DFT results

r2SCAN+U predicts that F6 La1 Mn1 (P21/m, No. 11) has a magnetic moment per atom of 0.00 μB per atom.
r2SCAN+rVV10 gives Fe1 La2 S4 (I-42d, No. 122) a magnetic moment per atom of 0.00 μB per atom.
r2SCAN+U gives Ni2 O6 Si1 Ti1 (Pm, No. 6) (remark: the magnetic order is undecided) a magnetic moment per atom of 0.10 μB per atom.
r2SCAN meta-GGA predicts that Ba3 N4 Sn3 (I4mm, No. 107) has a magnetic moment per atom of 0.00 μB per atom.
r2SCAN meta-GGA gives HfFeSi3 (Amm2) a magnetic moment per atom of 0.14 μB per atom.
r2SCAN+rVV10 predicts that C1 O5 Te1 (P4/nmm, No. 129) has a magnetic moment per atom of 0.00 μB per atom.
r2SCAN meta-GGA gives Ag1 Pb1 Sb1 Sn1 Te4 (Pmmm, No. 47) a magnetic moment per atom of 0.00 μB per atom.
r2SCAN+rVV10 predicts that Ga2 Ni1 Sb3 (P4/mmm, No. 123) has a magnetic moment per atom of 0.00 μB per atom.
r2SCAN meta-GGA predicts that LiLu2TaO6 (Pmn21) has a magnetic moment per atom of 0.00 μB per atom.
r2SCAN meta-GGA gives Co5 Cu2 Y2 (R-3m, No. 166) a magnetic moment per atom of 0.71 μB per atom.
r2SCAN meta-GGA gives Ba3Ni3As4 (Cmcm) a magnetic moment per atom of 0.00 μB per atom.
r2SCAN+rVV10 gives Pt2 Se4 Te1 (P-3, No. 147) a magnetic moment per atom of 0.00 μB per atom.
r2SCAN meta-GGA gives Ge1 O5 Zn3 (C2/m, No. 12) a magnetic moment per atom of 0.00 μB per atom.
r2SCAN meta-GGA gives Cl4 Cu2 F1 K1 (P4/mmm, No. 123) a magnetic moment per atom of 0.00 μB per atom.
r2SCAN meta-GGA gives As2 Ba5 C1 (I-42d, No. 122) (remark: the magnetic order is undecided) a magnetic moment per atom of 0.06 μB per atom.
r2SCAN+U gives Ni1 O5 Zr2 (P2/m, No. 10) a magnetic moment per atom of 0.00 μB per atom.